Simulation summary

We ran r²SCAN on a defect pair of a Nb atom occupying a Zr lattice site and a Si atom occupying a Zr lattice site in monoclinic O2Zr [P2_1/c] (charge +1, C1 symmetry, atom: the defect's Si, with 4 O as neighbours) and found that its on-site force constant (stiffest axis, with all other atoms held) is 41.3 eV/Å², its on-site force constant (middle axis, with all other atoms held) is 38.1 eV/Å² and its on-site force constant (softest axis, with all other atoms held) is 26.6 eV/Å².

We ran one-shot HSE06 on r²SCAN+rVV10 orbitals and geometries on an unsupported (111) nanosheet comprising 6 cationic layers of m-ZrO2 (P21/c) (bare, doped with 1 La for Zr and 1 interstitial H per 49 Å² cell, dopants in the outermost cation layer) (remark: the same calculation in r2SCAN+rVV10 missed its lab check) and found that its segregation energy from the film's middle (negative if favorable) is -2.671 eV per La.

When In migration along the Ti-terminated Cu(111)/TiN(111) coincidence interface (matched at 4:3 surface cells, rotated by 30°, TiN strained by -2.4% and -2.4%) is calculated with RPBE (remark: the same calculation in r2SCAN missed its lab check; an idealized interface; may depend on the cell's width), the segregation energy from its most stable site in bulk Cu (negative if bound) is -0.22 eV.

When Rh(acac)3* ⟶ Rh(CH3C(O)CHC(CH2)O)(acac)2* + H* over Rh(211) at a precoverage of 5.6 Al nm⁻² (1.78 nm² cell, acac: acetylacetonate) is calculated with harmonic transition-state theory on RPBE//rev-vdW-DF2 (remark: may be too fast, as any rise to the separated fragments isn't counted; the reactant is unbound in this method, so this means little), the log10 of the forward rate constant in s⁻¹ (200 °C) is 8.7, the log10 of the forward rate constant in s⁻¹ (300 °C) is 9.5 and the log10 of the forward rate constant in s⁻¹ (400 °C) is 10.0.